Calculated properties

We ran r²SCAN on F in an interstitial position in c-BP (q = +1) (remark: rough, as an atom is too loosely held to be harmonic; its structure depends on the supercell's size) and found that its F–B stretching force constant for the nearest B atom is 7.8 eV/Å², its F–P stretching force constant for the nearest P atom is 12.0 eV/Å², its k_stretch(F–P) for the 2nd closest P atom to F is 5.4 eV/Å², its k_stretch(F–B) for the 2nd closest B atom to F is 4.2 eV/Å² and its F–B bond-stretching force constant k (3rd closest B atom) is 3.1 eV/Å².